DFT results

According to r²SCAN with HSE06 band edges, La deposited on Ga2AsSb(001) (remark: this method failed a lab check: a barrier's change between two contacts on one III–V crystal; this method failed a lab check: a barrier's change between two nitrides or other such compounds on Si or Ge) has an electron barrier of -0.21 eV and a hole barrier of 0.62 eV.
At the r²SCAN with HSE06 band edges level, ErH2 deposited on 4H-SiC(0001) (remark: this method failed its lab check; 4f levels left out) shows an electron barrier of 0.93 eV and a hole barrier of 2.20 eV.
According to r²SCAN with HSE06 band edges, Lu on c-BN(001) (remark: this method failed its lab check) has an electron barrier of 3.48 eV and a hole barrier of 2.30 eV.
According to r²SCAN with HSE06 band edges, TaSn2 deposited on GaAs(110) (remark: this method failed its lab check) has an electron barrier of 0.97 eV and a hole barrier of 0.26 eV.
According to r²SCAN+rVV10 with HSE06 band edges, the tetragonal FePt(001)/orthorhombic MoO3(100) contact (remark: this method failed a lab check: a barrier's change between two metals on one substrate) has an electron barrier of 0.28 eV and a hole barrier of 2.92 eV.
According to r²SCAN+rVV10 with HSE06 band edges, the B2O3(01−11)/Mo(110) interface has an electron barrier of 3.26 eV.
At the r²SCAN level, Y in place of Ni at the interface of NiSi0.5Ge0.5(010) on Si0.5Ge0.5(001) (1.62×10¹⁴ per cm²) (remark: another sort of site lies lower; a lone dopant may differ; an idealized interface; this method failed its lab check) shows an electron barrier of 0.37 eV and a hole barrier of 0.23 eV.
According to r²SCAN+rVV10 with HSE06 band edges, P-6m2 WC(11-20) on P2/c Lu2WO6(100) (remark: this method failed a lab check: a barrier's change between two metals on one substrate) has an electron barrier of 0.87 eV and a hole barrier of 3.87 eV.
At the HSE06 level, Bi in place of Si at the interface of NiSi2(110) on Si(110) (1.59×10¹⁴ per cm²) (remark: an idealized interface; the same calculation in r2SCAN failed its lab check) shows an electron barrier of 0.36 eV and a hole barrier of 0.79 eV.
At the r²SCAN with HSE06 band edges level, TiN deposited on ZnTe(110) (remark: this method failed a lab check: a barrier's change between two contacts on one III–V crystal; this method failed a lab check: a barrier's change between two nitrides or other such compounds on Si or Ge) shows an electron barrier of 1.47 eV and a hole barrier of 0.48 eV.
According to r²SCAN+rVV10 with HSE06 band edges, the tetragonal MnIr(112)/tetragonal HgCdTe2(112) [zincblende (110)] contact (remark: this method failed a lab check: a barrier's change between two metals on one substrate) has an electron barrier of -0.41 eV and a hole barrier of 0.84 eV.
According to HSE06, interstitial hydrogen segregated at the Ti5Si3(0001)/Si(111) interface (at a coverage of 1.95 × 10¹⁴ atoms cm⁻²) (remark: an idealized interface; the same calculation in r2SCAN failed its lab check) has an electron barrier of 0.60 eV and a hole barrier of 0.56 eV.